First-principles data

| Formula | Symmetry | Case | measured | Method | Remark | Result |
|---|---|---|---|---|---|---|
| BaBe2(PO4)2 | C2/c | - | BaBe2(PO4)2 (minjiangite, P6/mmm): density 3.49 g/cm³ (single crystal, calculated from X-ray cell) | DFT (r2SCAN) | - | volumetric mass density 3.38 g/cc; signed distance to the hull of all other phases (positive above) 55 meV atom⁻¹; cohesive energy of the solid 5.88 eV atom⁻¹ |
| rhombohedral BiGeI | R-3m | - | - | rev-vdW-DF2 | - | magnetic moment 0.00 Bohr magnetons per atom |
| Sc2Fe3Ga | P63/mmc | - | - | r2SCAN+rVV10 | - | atomic volume 15.0 A^3/atom |
| tetragonal SnBaLi2Se4 | I-42m | - | band gap 2.18 eV (tetragonal) | G0W0 with spin-orbit coupling | - | computed bandgap energy 3.28 eV |
| rhombohedral ordered ThSb0.5P0.5 | R-3m | - | - | DFT (r2SCAN) | - | phonon-limited resistivity at 300 K along the most conductive direction (r2SCAN) 28.60 micro-ohm cm; maximum-to-minimum directional resistivity ratio from the r²SCAN functional 3.74; phonon-limited resistivity at 77 K from the Ziman formula (r2SCAN) 7.17 micro-ohm cm; temperature coefficient of the phonon-limited resistivity at 300 K in r2SCAN 0.354 % per K; electron transport lifetime τtr at 300 K (Drude model, r2SCAN) 21.2 fs; Drude plasma frequency calculated with r2SCAN 2.47 eV |
| orthorhombic ScHIBr | Cmc21 | - | - | HSE06+D3 | - | magnetic moment 0.00 Bohr magnetons per atom |
| rhombohedral PbTeI6 | R3 | - | - | rev-vdW-DF2 | - | atomic volume 42.1 A^3/atom |
| orthorhombic AlGaI2Cl2 | Fmm2 | - | - | r2SCAN+D4 | - | formation energy from the elements -1.06 eV atom⁻¹ |
| TaW2MoB4 | Pmm2 | - | - | DFT (r2SCAN) | - | majority-minus-minority spin polarisation of the current 0.0 %; lowest Drude plasma frequency in any crystal direction 5.65 eV; highest Drude plasma frequency along any direction 6.71 eV; resistivity–mean free path product 9.7 10⁻¹⁶ Ω m²; ρλ along the best axis 7.4 10⁻¹⁶ Ω m²; worst-axis ρλ product 11.9 10⁻¹⁶ Ω m² |
| rhombohedral InCdLiS2 | R3m | - | - | DFT-PBEsol | - | magnetic moment 0.00 Bohr magnetons per atom |
| Zr(HPO3)2 | P-3m1 | - | - | DFT (r2SCAN) | without LO-TO splitting | top zone-centre optical mode 2527 cm^-1 |
| trigonal WLuSe2Br3 | P3 | - | - | hybrid DFT (HSE06) | - | computed bandgap energy 1.87 eV |
| trigonal K2GeCl6 | P-3m1 | - | - | hybrid DFT (HSE06) | - | computed bandgap energy 3.23 eV |
| triclinic RhPtSeBr5 | P-1 | - | - | r2SCAN+rVV10 | - | average electron effective mass 1.42 m0 |
| ZrNiPd2 | I4/mmm | - | - | DFT (r2SCAN) | - | formation energy from the elements -0.60 eV atom⁻¹ |
| tetragonal HfGeSe | P4/nmm | - | - | anisotropic Eliashberg theory in PBEsol | - | Tc (aniso. Eliashberg) 0.0 K |
| CdO | P63/mmc | - | CdO (cubic, Fm-3m): smallest direct gap 2.27 eV, density 8150 kg/m³ (298 K) | hybrid DFT (HSE06) | - | computed min. direct gap 1.37 eV; volumetric mass density 6.95 g/cc |
| tetragonal CeLiNS | P4/nmm | - | - | r2SCAN+rVV10 | - | formation energy from the elements -1.78 eV atom⁻¹ |
| Na3BO3 | Cmc21 | - | - | DFT-PBEsol | - | volumetric mass density 2.52 g/cc |
| rhombohedral SrGeF6 | R-3m | - | - | DFT (r2SCAN) | - | volumetric mass density 4.59 g/cc; signed distance to the hull of all other phases (positive above) -161 meV atom⁻¹; cohesive energy of the solid 4.70 eV atom⁻¹ |
| orthorhombic Zn2PtBa | Cmcm | - | - | DFT (r2SCAN) | - | formation energy from the elements -0.60 eV atom⁻¹ |
| orthorhombic PtPdLi2 | Pnma | - | - | r2SCAN+rVV10 | - | volumetric mass density 9.72 g/cc; signed distance to the hull of all other phases (positive above) 2 meV atom⁻¹; cohesive energy of the solid 3.94 eV atom⁻¹; DOS at the Fermi level 0.29 per eV per atom |
| orthorhombic BaB2C4 | Ama2 | - | - | DFT-PBEsol | - | fully quasi-harmonic average linear thermal expansivity at 300 K using the PBEsol functional 4.0 ppm/°C; degree of compensation of positive thermal expansion by NTE modes at T = 300 K, calculated with PBEsol 1 %; thermal pressure coefficient (∂P/∂T)_V over 300–1000 K (PBEsol) 1.67 MPa/K |
| monoclinic LiScC2N4 | C2/m | - | - | hybrid DFT (HSE06) | - | magnetic moment 0.00 Bohr magnetons per atom |
| tetragonal ThBiTe | P4/nmm | - | - | DFT (r2SCAN) | - | atomic volume 31.6 A^3/atom |
| tetragonal LuSeF | P4/nmm | - | - | DFT (r2SCAN) | - | bulk modulus K 104 GPa |
| tetragonal CrMnN2 | P4/mmm | - | - | PBEsol, harmonic | - | most negative phonon frequency (PBEsol, 0 if no imaginary modes) -99 cm^-1; PBEsol highest phonon frequency ω_max 636 cm^-1 |
| HfMnB4 | Cmmm | wavelength: 633, thickness: 10 | - | DFT (r2SCAN) | - | C*ab 5; integrated solar absorptance A_sol of an optically flat surface 45 %; visible light transmittance of a film 10 nm thick 28 %; hyperbolic bandwidth 0.00 eV; reflectivity difference ΔR between polarisations at λ = 633 nm 9 points |
| rhombohedral Ni2ZnNaO4 | R-3m | - | - | a learned potential, on a structure that the potential relaxed and DFT didn't | - | equilibrium volume V0 from ML force field relaxation only (no DFT relaxation) 9.57 A^3/atom; MLFF formation energy E_form of the MLFF-optimised structure without DFT re-optimisation -1.394 eV atom⁻¹; ΔE_MLIP vs. competing phases (MLIP-relaxed, not DFT-relaxed) 66 meV atom⁻¹ |
| Th2(CN2)N2 | P-3m1 | - | - | hybrid DFT (HSE06) | - | computed min. direct gap 3.14 eV |
| hydroromarchite (Sn3O4H2) | - | - | - | hybrid DFT (HSE06) | - | computed bandgap energy 2.91 eV |
| Nb2Pd | Fmmm | wavelength: 633, thickness: 10 | - | DFT-PBEsol | - | minimum plasma frequency over polarization directions 5.25 eV; 633 nm reflectivity 67 %; plasmonic quality factor −ε1/ε2 at 633 nm 0.33; L* value 84; CIE a* 0.00; b* color value (+ yellow, − blue) 5 |